DFT results

Compound, Case, Theory, Remark, Binding energy Eb of the aluminum 2p3/2 level with respect to the vacuum level of the surface without adsorbates (calibrated to one measured line) [eV]
bare α-Al2O3(1-102), "surface Al atom (bonded to 5 O, and to Cl of the adsorbate; 0.1 Å below the adsorbate-free surface's top heavy atom) beside reacted HCl (split into Cl (on Al) and H (on O)), coverage 0.82 per nm²", HSE06 ΔSCF on r2SCAN+rVV10 geometries, "its lab check passed, but had no case like this; its calibration, in a metal, may not carry over; other products may be lower", 79.16